## Co4IrFe [Pmmm, orthorhombic]
GGA-PBEsol results
remark: not the ground state
density of states within about 0.2 eV of the Fermi level: 1.363 states/eV per atom
spin polarisation near the Fermi level: -21.92 %
shear modulus (Hill average): 115.5 GPa
Young's modulus (Hill average): 295.8 GPa
largest spin moment on one atom: 2.557 μB
Poisson's ratio (Hill average): 0.281

## CoBiO3(100) surface [Pnma, orthorhombic], 10.9 Å thick layer
DFT-LDA results
work function: 5.06 eV

## BeO [F-43m], (110) surface, 10.8 Å film
r2SCAN meta-GGA results
electron affinity: 1.00 eV
experiment: BeO (P63mc): electron affinity = 1.5 eV

## CsCaMnCl6 [C2], (100) surface, 13.8 Å film
PET-OMat-S (machine-learned potential) results
surface energy: 0.10 J/m²

## InIr2Hf(100) surface [I4/mmm, tetragonal], 8.6 Å thick layer
r2SCAN meta-GGA results
work function: 4.31 eV

## Zn5Pd [P-62m, hexagonal]
PET-OMAD-S (machine-learned potential) results
elastic constant C44: 38.44 GPa
Poisson's ratio (Hill average): 0.335
longitudinal speed of sound in a polycrystal: 4.297 km/s
transverse speed of sound in a polycrystal: 2.139 km/s
elastic Debye temperature: 298.9 K

## Pt2S2SeTe [Cm], Cr substituting for Pt (next to 1 S, 2 Se and 3 Te), 1 in 12
r2SCAN+rVV10 results
lattice constant a: 12.34 Å
lattice constant b: 3.704 Å
lattice constant c: 12.44 Å
mean distance from the doped site to its 6 nearest neighbours: 2.588 Å
change in volume per atom: -0.972 %

## CrCu2Cs2Te4 [C2/m, monoclinic]
HSE12s results
magnetic moment: 0.30 μB per atom

## Pd4Hf3Ge2Si2 [C2/m, monoclinic]
r2SCAN meta-GGA results
density of states within about 0.4 eV of the Fermi level: 0.294 states/eV per atom

## InS [C2/m, monoclinic]
DD-RSH-CAM results
calculated band gap: 1.85 eV
experiment: InS (β, orthorhombic, Pnnm): band gap = 2.07 eV (indirect)

## Ti4C2SSe [P-6m2, hexagonal], As(S), 1/4 substitution
optB86b-vdW results
remark: doubtful: it includes the strain energy of another functional's geometry
substitution energy: 1.93 eV

## CrAgBaTe3 [P2_1/m, monoclinic]
HISS results
calculated band gap: 0.56 eV

## Ruddlesden-Popper Sr3Fe2O6 [I4/mmm], (101) surface, 7.5 Å film
r2SCAN+rVV10 results
remark: not the ground state
electron affinity: 3.09 eV

## Cd2MgS3(10-10) surface [P-3m1, trigonal], 6.5 Å thick layer
HSE06 hybrid DFT results
electron affinity: 3.68 eV

## RhY3O7 [C222_1, orthorhombic]
SevenNet-l3i5 (machine-learned potential) results
formation energy: -2.58 eV per atom

## Pd6Cu5Ge [Cmmm], (010) surface, 6.3 Å film
PET-OMAD-S (machine-learned potential) results
surface energy: 1.62 J/m²